{"compound": "Pt6InSb", "space_group": "P4/mmm, tetragonal", "method": "DFT-r2SCAN", "interband part of Im ε(ω) at a photon energy of 3 eV": 20, "interband part of Im ε(ω) at a photon energy of 5 eV": 7.4}
{"compound": "La2Pt3CuSb4", "space_group": "P-4m2, tetragonal", "method": "DFT-r2SCAN", "interband part of Im ε(ω) at a photon energy of 3 eV": 12, "interband part of Im ε(ω) at a photon energy of 5 eV": 7.8}
{"compound": "Mg4Zn3", "space_group": "R-3, rhombohedral", "method": "DFT-r2SCAN", "interband part of Im ε(ω) at a photon energy of 3 eV": 6.3, "interband part of Im ε(ω) at a photon energy of 5 eV": 1.1}
{"compound": "HfTiFeIr", "space_group": "F-43m, cubic", "method": "DFT-r2SCAN", "interband part of Im ε(ω) at a photon energy of 3 eV": 16, "interband part of Im ε(ω) at a photon energy of 5 eV": 16}
{"compound": "MgHf2Ir2", "space_group": "P4/mbm, tetragonal", "method": "DFT-r2SCAN", "interband part of Im ε(ω) at a photon energy of 3 eV": 17, "interband part of Im ε(ω) at a photon energy of 5 eV": 13}
{"compound": "Sr2RhPdSn4", "space_group": "Amm2, orthorhombic", "method": "DFT-r2SCAN", "interband part of Im ε(ω) at a photon energy of 3 eV": 12, "interband part of Im ε(ω) at a photon energy of 5 eV": 6.4}
{"compound": "Y3RhPd2In2Sn", "space_group": "Amm2, orthorhombic", "method": "DFT-r2SCAN", "interband part of Im ε(ω) at a photon energy of 0.5 eV": 33, "interband part of Im ε(ω) at a photon energy of 0.75 eV": 30, "interband part of Im ε(ω) at a photon energy of 1 eV": 28, "interband part of Im ε(ω) at a photon energy of 1.25 eV": 19, "interband part of Im ε(ω) at a photon energy of 1.5 eV": 17, "interband part of Im ε(ω) at a photon energy of 2 eV": 17}
{"compound": "Y3Mg3Ir2Ag", "space_group": "P-62m", "method": "DFT-r2SCAN", "interband part of Im ε(ω) at a photon energy of 0.5 eV": 84, "interband part of Im ε(ω) at a photon energy of 0.75 eV": 56, "interband part of Im ε(ω) at a photon energy of 1 eV": 43, "interband part of Im ε(ω) at a photon energy of 1.25 eV": 32, "interband part of Im ε(ω) at a photon energy of 1.5 eV": 21, "interband part of Im ε(ω) at a photon energy of 2 eV": 18}
{"compound": "La3MgIn2", "space_group": "P4/mmm, tetragonal", "method": "DFT-r2SCAN", "interband part of Im ε(ω) at a photon energy of 0.5 eV": 27, "interband part of Im ε(ω) at a photon energy of 0.75 eV": 33, "interband part of Im ε(ω) at a photon energy of 1 eV": 45, "interband part of Im ε(ω) at a photon energy of 1.25 eV": 40, "interband part of Im ε(ω) at a photon energy of 1.5 eV": 29, "interband part of Im ε(ω) at a photon energy of 2 eV": 22}
{"compound": "Hf3ZnAl2", "space_group": "P4/mmm, tetragonal", "method": "DFT-r2SCAN", "interband part of Im ε(ω) at a photon energy of 3 eV": 15, "interband part of Im ε(ω) at a photon energy of 5 eV": 9.4}
{"compound": "Ni6AuZn5", "space_group": "P2/m, monoclinic", "method": "DFT-r2SCAN", "interband part of Im ε(ω) at a photon energy of 0.5 eV": 45, "interband part of Im ε(ω) at a photon energy of 0.75 eV": 34, "interband part of Im ε(ω) at a photon energy of 1 eV": 32, "interband part of Im ε(ω) at a photon energy of 1.25 eV": 28, "interband part of Im ε(ω) at a photon energy of 1.5 eV": 23, "interband part of Im ε(ω) at a photon energy of 2 eV": 14}
{"compound": "Ir2In2Ga", "space_group": "Ibam, orthorhombic", "method": "DFT-r2SCAN", "interband part of Im ε(ω) at a photon energy of 0.5 eV": 57, "interband part of Im ε(ω) at a photon energy of 0.75 eV": 43, "interband part of Im ε(ω) at a photon energy of 1 eV": 24, "interband part of Im ε(ω) at a photon energy of 1.25 eV": 16, "interband part of Im ε(ω) at a photon energy of 1.5 eV": 13, "interband part of Im ε(ω) at a photon energy of 2 eV": 14}
{"compound": "Sc6Ru5", "space_group": "Immm, orthorhombic", "method": "DFT-r2SCAN", "interband part of Im ε(ω) at a photon energy of 0.5 eV": 78, "interband part of Im ε(ω) at a photon energy of 0.75 eV": 36, "interband part of Im ε(ω) at a photon energy of 1 eV": 33, "interband part of Im ε(ω) at a photon energy of 1.25 eV": 25, "interband part of Im ε(ω) at a photon energy of 1.5 eV": 17, "interband part of Im ε(ω) at a photon energy of 2 eV": 13}
{"compound": "Zr7Ni3", "space_group": "P63mc", "method": "DFT-r2SCAN", "interband part of Im ε(ω) at a photon energy of 0.5 eV": 108, "interband part of Im ε(ω) at a photon energy of 0.75 eV": 73, "interband part of Im ε(ω) at a photon energy of 1 eV": 46, "interband part of Im ε(ω) at a photon energy of 1.25 eV": 37, "interband part of Im ε(ω) at a photon energy of 1.5 eV": 30, "interband part of Im ε(ω) at a photon energy of 2 eV": 21}
{"compound": "V3W13", "space_group": "Amm2, orthorhombic", "method": "DFT-r2SCAN", "interband part of Im ε(ω) at a photon energy of 0.5 eV": 26, "interband part of Im ε(ω) at a photon energy of 0.75 eV": 28, "interband part of Im ε(ω) at a photon energy of 1 eV": 36, "interband part of Im ε(ω) at a photon energy of 1.25 eV": 34, "interband part of Im ε(ω) at a photon energy of 1.5 eV": 31, "interband part of Im ε(ω) at a photon energy of 2 eV": 23}
{"compound": "CaPdPtGa2", "space_group": "P4/nmm, tetragonal", "method": "DFT-r2SCAN", "interband part of Im ε(ω) at a photon energy of 3 eV": 6.3, "interband part of Im ε(ω) at a photon energy of 5 eV": 6.0}